compound & space group & theory & shear modulus [GPa] & Young modulus [GPa] & Poisson coefficient & density [g/cm³] & bulk modulus [GPa] & universal elastic anisotropy index \\
\hline
intermetallic Ca3Ag3Zn2 & #63 & r2SCAN & 18.9 & 50.2 & 0.33 & 5.13 & 48.7 & 0.03 \\
Ta2NbGa & P4/mmm & r2SCAN & 82.5 & 216 & 0.31 & 12.7 & 187 & 0.17 \\
Ca2CuGe & P21/m & r2SCAN & 27.0 & 66.6 & 0.23 & 3.68 & 40.6 & 0.50 \\
intermetallic BaSr2Zn3 & #123 & r2SCAN & 17.5 & 43.0 & 0.23 & 4.58 & 26.3 & 0.12 \\